Computed values

compound, space group, case, functional, remark, result
In7GaPAs7, P1, "neutral As vacancy (site 2 of 7), 32-atom cell", r2SCAN+rVV10, doubtful, total magnetic moment per cell 0.444 μ_B; highest spin moment of any atom 0.055 μ_B
La2InGaO6, "P21/c, no. 14", -, r2SCAN, -, average volume per atom 13.0 A^3/atom
ScFe4P2, P42/mnm, "Cu substituting for Fe, 1 in 16", r2SCAN, -, substitutional energy 0.29 eV
Sc2PtSn, P21/m, "neutral Pt-on-Sn antisite, 32-atom cell, from the pure elements", HSE06, doubtful: it includes the strain energy of another functional's geometry, defect formation enthalpy ΔH_f -0.48 eV